Calculated properties

Compound & Space group & System & Theory & Remark & Result & observed \\
\hline
wurtzite GaP & P6$_3$mc & uniaxially strained by +0.5% along [11$\bar{2}$0] & GFN1-xTB (tight binding) & - & strain-induced change in total energy 0.178 meV/atom; uniaxial stress (tension positive) 0.510 GPa & - \\
C$_5$Si$_4$Zr & P3m1 & - & GFN1-xTB (tight binding) & without LO-TO splitting & ω$_{max}$(Γ) 826 cm-1 & - \\
Cr$_2$FeO$_4$ & Fd$\bar{3}$m & - & DFT-PBE & - & largest local magnetic moment (spin contribution) 3.395 Bohr magnetons & - \\
MnO$_2$ & P4$_2$nm & +3% biaxial strain in (001), no Poisson relaxation & PBEsol+U & - & net magnetization 0.00 Bohr magnetons per atom & - \\
AgAlOSe & Pmm2 & at p = 1 GPa & r2SCAN+D3(BJ) & doubtful & near-Fermi-level density of states (DOS, window half-width ≈ 0.2 eV) 0.126 states/eV per atom & - \\
Ga$_3$InO$_6$ & R3 & - & GLLB-SC & - & calculated VBM–CBM gap 4.51 eV & (In0.25Ga0.75)2O3 (alloy): band gap 4.55 eV (PLD film) \\
ZrMo3N4 & C2/m & - & DFT-PBEsol & - & average of the 6 shortest interatomic distances from the Mo site 2.197 angstrom & - \\
BiSbSeTe2 & - & sheet, +4.5% uniaxial strain in its plane, at right angles to a shortest lattice vector & PBE0@PBE & - & calculated VBM–CBM gap 1.35 eV & - \\
Zr3CN & R-3 & +1.6% uniaxial strain along [0001] & PET-MAD-S 1.6 (machine-learned potential) & - & volume 15.1 A^3/atom & - \\
GaInSe$_2$ & P6$_3$mc & -1.5% biaxial strain in (0001), no Poisson relaxation & PBE+D3(BJ) & - & strain-induced change in total energy 4.227 meV/atom; mean biaxial stress (tension positive) -1.578 GPa & - \\
MnNi$_2$Zr & Amm2 & - & DFT-PBEsol & - & volume 14.1 A^3/atom & - \\
macedonite (O$_3$PbTi) & - & -3.6% (001) biaxial strain & DFT-HSE06 & - & calculated smallest valence-to-conduction band gap at the same k-point 3.755 eV & - \\
As$_2$In$_3$P & C222 & - & DFT-PBEsol & - & volume 27.1 A^3/atom & - \\
rutile VO2 & P42/mnm & -3.6% uniaxial strain along [001] & DFT-PBEsol & - & net magnetization 0.30 Bohr magnetons per atom & - \\
AsCuTe$_2$ & R$\bar{3}$m & - & SevenNet-0 (machine-learned potential) & - & shear modulus (VRH average) 21.98 GPa; isotropic Young's modulus in the Voigt–Reuss–Hill (VRH) scheme 59.38 GPa; elastic stiffness c11 92.55 GPa; elastic stiffness c12 46.64 GPa; elastic stiffness c13 56.39 GPa; elastic stiffness c33 93.52 GPa & - \\
Br$_6$PRb$_3$ & Fm$\bar{3}$m & - & SevenNet-0 (machine-learned potential) & without LO-TO splitting & ω$_{max}$(Γ) 238 cm-1 & - \\
HgSe$_2$Zn & P3m1 & uniaxially strained by +2.4% along [1$\bar{1}$00] & PET-OMat-S (machine-learned potential) & - & strain-induced change in total energy 2.421 meV/atom; uniaxial stress (tension positive) 1.181 GPa & - \\
B1 SeSr & - & - & SevenNet-l3i5 (machine-learned potential) & without LO-TO splitting & ω$_{max}$(Γ) 118 cm-1 & zone-centre TO phonon 141 cm⁻¹ \\
Zr5CuSn3 & P63/mcm & -3% uniaxial strain along [11-20], other dimensions held & PET-OMAD-S (machine-learned potential) & - & strain-induced change in total energy 12.64 meV/atom; uniaxial stress (tension positive) -6.885 GPa & - \\
HfN$_5$Nb$_2$Ti$_2$ & R3m & - & PET-MAD-S 1.6 (machine-learned potential) & - & volume 10.5 A^3/atom & - \\
BaCaSn$_{2}$O$_{6}$ & Amm2, no. 38 & - & SevenNet-l3i5 (machine-learned potential) & - & volume 14.2 A^3/atom & - \\
moissanite-6H (CSi) & - & P63mc starting geometry (form 1) & PET-OMat-S (machine-learned potential) & doubtful: it includes the strain energy of another functional's geometry & total-energy difference E − E_P3m1 -781.8 meV/atom & - \\
MoReS$_2$Te$_2$ & P$\bar{6}$m2 & - & rev-vdW-DF2 & - & E$_f$ -0.29 eV/atom & - \\
tetragonal BaO$_3$Ti & - & - & GW (G0W0 from PBE) & - & calculated VBM–CBM gap 3.35 eV & band gap 3.3 eV (n-type) \\